{"compound": "cubic VAg₃Te₄", "space_group": "P4̄3m, cubic", "system": "biaxial ε∥ = +1%, (110) plane", "method": "r²SCAN", "lowest zone-centre optic mode frequency (negative when imaginary) [cm^-1]": 34.15}
{"compound": "monoclinic GaAlIn₄N₆", "space_group": "Pm, monoclinic", "method": "GFN1-xTB (tight binding)", "lowest zone-centre optic mode frequency (negative when imaginary) [cm^-1]": 61.74}